Q: What does r2SCAN+rVV10 give for W(NtBu)2(NMe2)2 adsorbed on bare MgO(100) (non-dissociative adsorption, θ = 0.57 nm⁻²)?
A: The slab deformation energy is 0.95 eV, the adsorbate deformation energy is 2.09 eV, the interaction energy of the deformed adsorbate and surface is -4.81 eV and the non-local dispersion part of the adsorption energy is -1.00 eV.

Task: estimate the r2SCAN+rVV10 result for the band of the symmetric Hf-O stretch of OH bonded to two Hf (mixed with the bend of OH bonded to two Hf; Hf-O stretch of OH bonded to two Hf; 2 modes per cell) at the reacting site after the step O-H* + HfBr4 → O-HfBr3* + HBr on hydroxylated ($\bar{1}$11) face of monoclinic-phase HfO$_{2}$ with singly coordinated OH at 2.3 nm⁻² and bridging OH at 2.3 nm⁻² (slab model with a cell area of 1.3 nm²) (remark: not checked against measurements; the product may have lower forms; less sure, as it couples to atoms that were held).
Answer: per-cell infrared absorption intensity for light polarized normal to the surface 13 km/mol

Q: What does r²SCAN give for an interstitial N atom in baddeleyite (O$_{2}$Zr) (total magnetic moment 1 μB for q = -2 and 0 μB for q = -3) (remark: one charge is never the lowest (negative U); such values missed their lab check)?
A: The lattice relaxation energy in charge state -2, starting from the relaxed structure of charge state -3 is 1.52 eV, the Huang-Rhys parameter for charge state -2, from the relaxed geometry of charge state -3 is 54, the effective harmonic phonon energy of the q = -2 potential energy curve in the -2/-3 configuration coordinate diagram is 25 meV, the lattice relaxation energy in charge state -3, starting from the relaxed structure of charge state -2 is 1.60 eV, the Huang-Rhys parameter for charge state -3, from the relaxed geometry of charge state -2 is 54 and the effective harmonic phonon energy of the q = -3 potential energy curve in the -2/-3 configuration coordinate diagram is 26 meV.

Task: estimate the ωB97X-D3(BJ) result for the gas-phase TS for protolytic formation of SiF(OH)$_{3}$ from SiF$_{2}$(OH)$_{2}$ and H$_{2}$O with release of HF (singlet pathway).
Answer: absolute frequency of the imaginary mode 536 cm-1 and Hirshfeld fragment charge (first reactant) -0.21 e

Q: What does LAK on r2SCAN geometries give for a Ga atom (bonded to 4 O; 2.93 Å from the defect) at interstitial H (charge -1; as a hydroxyl; nearest metals Ga at 2.5 Å, In at 2.6 Å, Ga at 2.8 Å, In at 2.9 Å and Ga at 2.9 Å) in amorphous indium gallium oxide with an atomic In:Ga ratio of 1:2 (remark: such values missed their lab check; a learned potential made the glass; metals trap two of the electrons, and in HSE06 such forms are almost never as stable as charge +1; includes a lasting rearrangement of the glass)?
A: The nuclear quadrupole coupling constant C_Q of ⁷¹Ga is 5.8 MHz.

Task: estimate the B3LYP-D4/C-PCM with no outer waters result for [Hg(SO$_{4}$)$_{2}$(H$_{2}$O)$_{4}$]2- in aqueous media (octahedral, singlet, ligand bound by 2 sulfuryl O; ligand, in any protonation state: sulfate).
Answer: largest harmonic vibrational wave number ν̃ 3802 cm-1

Task: estimate the rev-vdW-DF2 result for SiHCl$_{3}$* → SiHCl$_{2}$* + Cl* on Ni/Si-terminated NiSi(111) with 6.9 Cl/nm² preadsorbed (periodic surface cell of 1.16 square nanometres) (remark: this method missed its lab check on clean surfaces' barriers; the layer rearranges into a higher form than its reference, and a lower one may exist; the clean surface was searched harder than the layer; it binds differently on the clean surface).
Answer: transition-state destabilization relative to the clean surface, both energies referenced to the gas (positive = less stable) 1.33 eV

Q: What does HSE06 on r2SCAN geometries give for a Zn atom (bonded to 4 O and 1 H; to 4 O without the defect; 1.82 Å from the defect) at an O vacancy holding one H (charge -1; as H on metal; the missing O was bonded to 4 Zn; nearest metals Zn at 1.8 Å, Zn at 1.8 Å, Zn at 2.0 Å, Zn at 2.2 Å and Ga at 3.1 Å) in amorphous gallium zinc oxide with an atomic Ga:Zn ratio of 1:2 (remark: such values missed their lab check; a learned potential made the glass; it may ionize in a larger cell; metals trap two of the electrons, and in HSE06 such forms are almost never as stable as charge +1)?
A: The QCC C_Q for Zn-67 is -13.3 MHz.